Calculated properties

Crystal & Space group & Case & experiment & Method & Remark & Result \\
\hline
thermal ALD of Mo on Mo(111) from MoF6, then H2 & - & doses: 10 Pa for 2 s then 100 Pa for 10 s, with 5 s purges & - & a mean-field microkinetic model on r²SCAN+rVV10//rev-vdW-DF2 (worse than guessing on published processes) & this model missed its lab check; saturation is unsure, as dense layers rebuild the surface; etching; that may be false, as this functional puts deposition too far uphill & net Mo growth per cycle (200 °C) -3.6 atoms/nm²; net Mo growth per cycle (300 °C) -3.6 atoms/nm²; net Mo growth per cycle (400 °C) -3.0 atoms/nm² \\
SiMe3(NHSiMe3) adsorbed on Si(111), with one Cl on each top Si atom & - & coverage 0.87 per nm², intact & - & RPBE-D3//r²SCAN+rVV10 & not checked against measurements & adsorption energy (negative if bound) -0.47 eV \\
gaseous MoH2(EtCp)(SiH3) & - & - & - & ωB97M-V//ωB97X-D3(BJ) & - & energy of the singlet relative to the triplet 20.0 kJ/mol \\
indium gallium oxide (amorphous, 2 In per 1 Ga) & - & O atom (bonded to 3 In and 1 Ga at 2.04 to 2.34 Å), defect-free, quenched sample 5 & - & LAK on r²SCAN geometries & such values missed their lab check; a learned potential made the glass & quadrupole coupling C_Q of ¹⁷O 2.59 MHz \\
a-In–Ga–Zn–O with cation ratio In:Ga:Zn = 1:2:1 & - & In atom (bonded to 5 O and 1 H; to 6 O without the defect; 1.98 Å from the defect) at an O vacancy holding one H (charge -1; as H on metal; the missing O was bonded to 2 In, 1 Ga and 1 Zn; nearest metals Zn at 1.9 Å, In at 2.3 Å, In at 2.3 Å, Ga at 2.5 Å and In at 3.4 Å) & - & LAK on r²SCAN geometries & such values missed their lab check, which had only other elements; a learned potential made the glass; it may ionize in a larger cell; metals trap two of the electrons, and in HSE06 such forms are almost never as stable as charge +1 & quadrupole coupling C_Q of ¹¹⁵In 211 MHz \\
wurtzite GaN & P63mc & Sc on Ga's site next to Zn on Ga's site, charge -1, atom: N with 2 Ga at 1.90 Å, 1 Zn at 2.02 Å and 1 Sc at 2.03 Å, 2.0 Å from the defect & - & r²SCAN ΔSCF & such values missed their lab check & core-level N 1s binding-energy shift (relative to the perfect crystal) -1.22 eV; initial-state part of the N 1s shift (relative to the perfect crystal) -1.24 eV; final-state (screening) part of the N 1s shift (relative to the perfect crystal) 0.02 eV \\
monoclinic zirconium oxide & - & niobium–carbon complex (Nb_Zr–C_O), charge -2, spin 1/2, on the O site with 4 Zr at a mean 2.21 Å, about C1 symmetry, nucleus: Zr with 7 O at 2.06 to 2.27 Å, 3.46 Å from the atom with the most spin & - & PBEsol on HSE06 geometries & hardly checked against measurements for such a metal; the isotropic part lacks core polarization & axial ⁹¹Zr hyperfine coupling b (A∥ = a + 2b) 0.03 MHz \\
combined e⁻ and H⁺ addition to [TiF5(OH)]²⁻ forming [TiF5(H2O)]²⁻ in aqueous solution & - & - & - & PBE0-D3(BJ)/SMD//B3LYP-D4 with no outer waters & the same calculation in ωB97M-V/SMD missed its lab check; the method's mean absolute error on like measurements is 0.38 V & standard reduction potential vs SHE -0.67 V \\
oxygen loss from adsorbed N2O (N2O* → N2* + O*) on the Rh(111) slab carrying 1.9 preadsorbed C5H4Me groups per nm² & - & 1.57 nm² cell & - & harmonic transition-state theory on RPBE//rev-vdW-DF2 & - & log10 of the backward rate constant in s⁻¹ (300 °C, per site at unit coverages) -9.2; log10 of the reaction probability per collision from the gas (300 °C, if the layer doesn't block it) -4.7 \\
the gas-phase dissociative ionization e⁻ + Fe(O2CH)2 → Fe(O2CH)⁺ + O2CH + 2 e⁻ & - & - & - & CCSD(T)//ωB97X-D3(BJ) & not checked against measurements & thermochemical threshold energy at 0 K 12.59 eV \\
baddeleyite-type hafnium dioxide & - & hydrogen–niobium complex (H_i–Nb_Hf), net spin 0 μB at charge +2 and 1 μB at charge +1, in a metastable form at charge +1 & - & HISS & the pair isn't bound at some charges; the host also self-traps holes; such barriers missed their lab check, and real ones can be far lower & classical capture barrier from the configuration-coordinate curves (hole capture at charge +1) 2.40 eV; Marcus capture barrier (hole capture at charge +1) 2.14 eV \\
a-TiSi2O6 & - & one Xe atom, at one cell's lowest site, centred 3.02 Å from the nearest atom of the undisturbed glass, closest contact Xe to O 3.22 Å & - & rev-vdW-DF2 on r²SCAN+rVV10 geometries & not checked against measurements; a learned potential made the glass & solution energy (from the free gas, negative if bound) -0.11 eV \\
interface-adjacent O vacancy for o-Hf0.5Zr0.5O2(100) on a-Al2O3 & - & 5.9 Å into the orthorhombic Hf0.5Zr0.5O2 from interface 1, total charge +1, reaction: H in the O vacancy → the vacancy + H on a nearby anion & - & HSE06 + transition-state theory with a kT/h prefactor & one path at one site in one model; not checked against measurements & log10 of the zero-point-corrected forward rate per second (at 125 °C) -23.7; log10 of the zero-point-corrected forward rate per second (at 400 °C) -8.5 \\
α-aluminium oxide & R-3c & mercury on the aluminum site (Hg_Al), net spin 0 μB at charge -1 and 1 μB at charge -2 & - & DD-r²SCAN & - & transition level above valence band (-1/-2) 8.52 eV; transition level below conduction band (-1/-2) 1.63 eV \\
Pt & Fm-3m & Cr on Pt's site at the top of the slip by 1/6[11-2] on (111) & - & r2SCAN meta-GGA & this method probably overstates the magnetism & magnetic moment of Cr (on the site nearest the fault plane) 3.03 μB; magnetic moment of Cr (far from the fault) 2.95 μB \\
zinc-blende InP & F-43m & Cr on In's site, net spin 3 μB at charge 0 and 4 μB at charge -1 & InP (F-43m): defect level above the valence band = 0.96 eV (for Cr, deep acceptor), defect level below the conduction band = 0.39 eV (for Cr, acceptor, substitutional, temperature-dependent resistivity) & HISS & this method missed its lab check & transition level above valence band (0/-1) 0.68 eV; transition level below conduction band (0/-1) 1.04 eV \\
GaAlSb2 & P-4m2 & silver on the gallium site (Ag_Ga), an ordered alloy & - & DD-RSH-CAM & - & distance from the Ag atom to its nearest neighbour, Sb (charge 0) 2.68 Å; displacement of the Ag atom from the lattice site (charge 0) 0.02 Å; distance from the Ag atom to its nearest neighbour, Sb (charge -1) 2.69 Å; displacement of the Ag atom from the lattice site (charge -1) 0.01 Å; distance from the Ag atom to its nearest neighbour, Sb (charge -2) 2.69 Å; displacement of the Ag atom from the lattice site (charge -2) 0.02 Å \\
MgZnO2 & Pmc2_1 & iridium on the zinc site (Ir_Zn), an ordered alloy & - & r²SCAN with HSE06 band edges & spin-orbit coupling matters here, and is left out; less sure for a partly filled d or f shell; an unsure finite-size correction; the host's gap may be too narrow & transition level above valence band (+3/+2) 0.63 eV; transition level below conduction band (+3/+2) 3.23 eV \\
the aqueous conversion of [Zn(C7H3NO4)(H2O)4] (octahedral, singlet, ligand bound by 1 carboxyl O and 1 ring N) to [Zn(C7H3NO4)(H2O)2] (trigonal bipyramidal, singlet, ligand bound by 2 carboxyl O and 1 ring N) & - & balanced by liquid water; ligand, in any protonation state: dipicolinate & - & r²SCAN-D4/SMD//B3LYP-D4 with no outer waters & not checked against measurements & standard Gibbs energy change at 25 °C -12.4 kJ/mol \\
Os/Ag(111) (single adatom) & - & - & - & transition-state theory on PBEsol with r²SCAN+rVV10's prefactor & the same calculation in r2SCAN+rVV10 missed its lab check on barriers; only a scale, as the barrier is under 3 kT & rate per path of hopping in the easiest direction (25 °C) 3.4e+11 s⁻¹; rate per path of hopping in the easiest direction (100 °C) 4.6e+11 s⁻¹; rate per path of hopping in the easiest direction (250 °C) 6.3e+11 s⁻¹; rate per path of hopping in the easiest direction (400 °C) 7.5e+11 s⁻¹ \\
indium zinc oxide (amorphous, 1 In per 3 Zn) & - & Zn atom (bonded to 3 O; to 4 O without the defect; 1.55 Å from the defect) at an O vacancy (charge 0; the missing O was bonded to 1 In and 3 Zn; nearest metals Zn at 1.6 Å, Zn at 1.8 Å, Zn at 1.8 Å, In at 2.6 Å and Zn at 3.1 Å) & - & r2SCAN meta-GGA & such values missed their lab check; a learned potential made the glass & quadrupole coupling C_Q of ⁶⁷Zn 13.0 MHz; field-gradient asymmetry η 0.86 \\
rock-salt magnesia & - & scandium–lithium complex (Sc_Mg–Li_Mg), charge +1, spin 1/2, about Cs symmetry, nucleus: O with 5 Mg at 2.14 to 2.21 Å and 1 Li at 2.32 Å, with the most spin & - & r²SCAN on HSE06 geometries & HSE06, which gave the structure, may spread the hole too far & quadrupole coupling eQVzz/h of ¹⁷O -7.93 MHz; net spin on the atom (in its Voronoi cell) 0.419 electrons \\
HfZrO4 & Pc & Ga on Hf's site next to Ti on Hf's site, polar orthorhombic phase, Hf and Zr in alternate (001) planes, charge -1 & - & r2SCAN meta-GGA & - & Bader charge of O (one atom 1.0 Å from the defect's centre) -1.18 e; Bader charge of O (one atom 1.9 Å from the defect's centre) -1.31 e; Bader charge of O (one atom 2.4 Å from the defect's centre) -1.32 e; Bader charge of O (mean over 2 atoms 2.5 Å from the defect's centre) -1.29 e; Bader charge of O (mean over 2 atoms 2.8 Å from the defect's centre) -1.33 e; Bader charge of O (one atom 3.1 Å from the defect's centre) -1.32 e \\
clean NiSi(010) surface (indexed in Pnma with b as the shortest axis) & - & Zn atom (bonded to 2 C, and to 2 Ni and Si of the surface) of intact adsorbed ZnEt2, coverage 0.44 per nm² & - & RPBE ΔSCF on r²SCAN+rVV10 geometries & not checked against measurements; the thin slab distorts; the surface is metastable, as it has a lower form; at best metastable, as a reacted form is lower & core-level Zn 2p3/2 binding-energy shift (relative to Zn bonded to 2 C in gaseous ZnEt2, after adding the adsorbate-free surface's work function) -2.35 eV \\